r2SCAN predicts that an O vacancy in amorphous InGaZnO4 of low density (5.24 g/cm³) (168-atom sample no. 8, Fermi level at the conduction band minimum, against ½O2) (remark: a learned potential made the glass; not checked against measurements) has an E$_{form}$,min + E$_{mig}$ (long-range), charge +2 of 3.93 eV.